DFT results

aqueous cleavage of the Ti-N bond of Ti(OOH)(OH)2-NHTi(OH)3 (a cluster model of titanium nitride in peroxide) by HF with H3O⁺, extra explicit H2O: 3, etchant: 1 mol/L, preassociated, pathway: metal binds incoming ligand first / ωB97M-V/SMD//B3LYP-D4 (remark: this method missed its lab check; the metal has fewer neighbors than in many solids, so may react far more easily than its film; the metal may hold too few waters; ωB97M-V's barriers on metals are below measured ones; forms with a further bridge, which can be much lower, were left out) / gas-phase electronic contribution to the activation free energy at 25 °C -26.6 kJ/mol / continuum solvation correction ΔΔG_solv to the free-energy barrier at 25 °C 72.4 kJ/mol / thermal enthalpy correction to ΔG‡ (excluding ZPE) at 25 °C 0.4 kJ/mol / −TΔ‡S (25 °C) -1.9 kJ/mol